Crystal; Space group; System; Functional; Remark; Result
wurtzite GaN with Y on 33.3% of the cation sites; -; (0001) film at 0% biaxial strain, one quasi-random Ga32Y16N48 cell; r2SCAN+rVV10; not checked against measurements; piezoelectrically stiffened longitudinal sound velocity along the c axis 6.54 km s⁻¹
gas-phase reaction W(CF3)F5 → WF5 + CF3; -; -; ωB97M-V//PBE0-D3(BJ); -; "ΔH_diss(298 K) of the bond 163.8 kJ/mol; ΔG_rxn at 298 K and 1 bar 104 kJ/mol; ΔG_rxn at 500 K and 1 bar 63 kJ/mol; ΔG_rxn at 700 K and 1 bar 23 kJ/mol"
lone Mo adatom on the Pt-alloyed Cu(100) surface, with Pt in 25% of top-layer sites; -; -; DFT (PBEsol); "not checked against measurements; functionals disagree on its spin; the added element's arrangement is assumed"; "adatom migration barrier for hopping in the most favourable direction 0.707 eV; exchange-mechanism migration barrier of the adatom at the surface 0.467 eV"
In-doped wurtzite GaN with In on 16.7% of cation sites; -; (0001) film at -1% biaxial strain, one quasi-random Ga40In8N48 cell, single domain; DFT (PBEsol); not checked against measurements; "e33 0.72 C m⁻²; e31 -0.56 C m⁻²; e15 -0.37 C m⁻²; effective thin-film piezoelectric coefficient e31,f -0.76 C m⁻²"
surface dissociation step CoF₂* + * → CoF* + F* on Co/Si-terminated CoSi(100); -; -; r2SCAN+rVV10//rev-vdW-DF2; "this method puts whole depositions too far uphill; the energy of spin polarization is rev-vdW-DF2's; the slab's lower magnetic state isn't used"; energy of reaction with all species adsorbed separately -0.44 eV
single Cu atom on freestanding pristine monolayer 1T-ZrS₂; -; at the transition state for passing through; r2SCAN+rVV10; the spin state depends on the k-mesh; "Hirshfeld-partitioned spin magnetization on Cu 0.01 μB; net spin magnetization 1 μB"
α-quartz SiO₂; P3₂21, No. 154; pair made of As on the Si site and P on the Si site, charge +1, spin 1/2, about C1 symmetry, nucleus: O with 1 Si at 1.65 Å and 1 As at 1.72 Å, 1.72 Å from the atom with the most spin; r2SCAN on HSE06 geometries; this charge is never the stable one; "¹⁷O CQ -8.03 MHz; N↑ − N↓ in the atom's Voronoi cell 0.047 electrons"
Ga-doped rutile TiO₂ with 2 Ga replacing Ti and 1 O vacancy per 8 formula units; -; lowest arrangement found, (110) film clamped to the lattice of SnO2, space group P1; DD-PBE0 on r2SCAN+rVV10 geometries; "not checked against measurements; for one orientation of the dopants"; theoretical bandgap energy 3.9 eV